Simulation summary

MoTiS4 in P-6m2 | TPSS | near-Fermi-level density of states (DOS, window half-width ≈ 0.4 eV): 0.210 states/eV per atom
Mn2ZnSe4 in I41/amd, point defect Mg_Zn, 1 out of 4 | PBE | near-Fermi-level density of states (DOS, window half-width ≈ 0.4 eV): 0.438 states/eV per atom | spin polarisation of the electronic states near the Fermi level: 66.01 % | cell spin magnetic moment: 31.79 μB | largest atomic spin magnetic moment: 3.801 μB
PtHfSeSTe2, atomically thin sheet | rSCAN (remark: doubtful) | near-Fermi-level density of states (DOS, window half-width ≈ 0.4 eV): 0.206 states/eV per atom
cubic rhenium trioxide, point defect Nb_Re, 1 out of 8 | PBEsol (remark: doubtful) | near-Fermi-level density of states (DOS, window half-width ≈ 0.4 eV): 0.243 states/eV per atom